Calculated properties

a Si vacancy near the interface of Si3N4 on Si(001), 3.8 Å into the Si from interface 1 by r2SCAN (remark: one site in one model; shallow levels aren't counted; the defect moves or rebonds away from this site; includes a wider rearrangement of the stack; the carrier is trapped on other atoms nearby) -> equilibrium charge state at EF = E_VBM of Si 0.00 e, thermodynamically stable charge state for EF at the Si CBM -2 e
P replacing one Si atom near the interface of the SiO2/Si(001) stack after H addition, 3.7 Å into the Si from interface 1 by r2SCAN (remark: one site in one model; shallow levels aren't counted; its depth differs with its charge) -> equilibrium charge state at EF = E_VBM of Si 1 e, thermodynamically stable charge state for EF at the Si CBM 0.00 e
O vacancy near the interfaces of HfO2 over SiO2 on Si(001), 0.5 Å into the amorphous SiO2 from interface 2, the first interface of SiO2 with HfO2, at a site bonded to 2 Hf + 1 Si by HISS (remark: one site in one model; shallow levels aren't counted; the defect moves or rebonds away from this site) -> equilibrium charge state at EF = E_VBM of Si 2 e, thermodynamically stable charge state for EF at the Si CBM 0.00 e
interstitial H near the Si4O5N2/Si(001) interface, 0.9 Å into the Si from interface 1, bonded to 1 N at charge +1, bonded to 1 Si at charge -1 by HISS (remark: one site in one model; shallow levels aren't counted; its depth differs with its charge) -> equilibrium charge state at EF = E_VBM of Si 1 e, thermodynamically stable charge state for EF at the Si CBM -1 e